Calculated properties

Compound & Space group & Case & Method & Remark & E_vac − E_CBM [eV] & observed \\
\hline
tetragonal GeO2(001) surface & - & film thickness 7.3 Å & PBEsol & - & 6.63 & - \\
AlInSc2N4(11-20) surface & R-3m & film thickness 7.9 Å & LDA & - & 3.32 & - \\
GaCsS2-mC16(001) surface & C2/c & film thickness 8.3 Å & HSE06@PBE & - & 2.30 & - \\
Sb2As2P3I3 & - & sheet & HSE06@PBE & doubtful & 5.18 & - \\
CdSe & - & (110) film, about 9 Å thick, with Te for the outermost Se & PW91 & - & 3.82 & - \\
bcc Hg(001) surface & - & film thickness 5.7 Å & r2SCAN+D3(BJ) & - & 3.90 & - \\
anatase-type SnO2(001) surface & - & film thickness 15.6 Å & HSE06 & doubtful: the step to a band edge, which was taken from another method's bands, may not hold here & 6.27 & SnO2 (P42/mnm): electron affinity 4.8 eV \\
AlB2N3(100) surface & I-4m2 & film thickness 8.1 Å & PBEsol+D3 & - & 3.94 & - \\